Q: What does DD-PBE0 on HSE06 geometries give for the Cu_Zn-Al_Zn associate in B4 OZn (charge +1, spin 1/2, about Cs symmetry, nucleus: Cu with 4 O at 1.92 to 2.18 Å, part of the defect and with the most spin) (remark: transition-metal guests' couplings missed their lab check; much of the isotropic part may be the PAW potential's error; the orbital term is left out, and may be large)?
A: The copper-63 isotropic hyperfine parameter is -242 MHz.

Q: What does PBEsol on HSE06 geometries give for the point defect Cu_Hf in hafnon (HfO₄Si) (charge -1, spin 1, about C2v symmetry, nucleus: Cu with 6 O at 1.99 to 2.18 Å, part of the defect and with the most spin) (remark: transition-metal guests' couplings missed their lab check; much of the isotropic part may be the PAW potential's error; the orbital term is left out, and may be large)?
A: The copper-63 isotropic hyperfine parameter is -158 MHz.